Computed values

| Crystal | Symmetry | Functional | Remark | Result | lab value |
|---|---|---|---|---|---|
| FeCoPtNi | Pmmm | PET-OMat-S (machine-learned potential) | - | bulk modulus 178 GPa | - |
| gray antimony (Sb) | - | rSCAN | doubtful | density of states within about 0.2 eV of the Fermi level 0.053 states/eV per atom | - |
| cubic Laves phase ZrFe<sub>2</sub> | - | r2SCAN meta-GGA | - | bulk modulus 135 GPa | bulk modulus 148.2 GPa |
| BAl<sub>3</sub>N<sub>2</sub>P<sub>2</sub> | Pm, no. 6 | DFT (PBE) | - | hole mass (harmonic mean over directions) 0.419 m_e; shear modulus (Hill average) 71.73 GPa; Young's modulus (Hill average) 183.0 GPa; Poisson's ratio (Hill average) 0.275; longitudinal speed of sound in a polycrystal 9.032 km/s | - |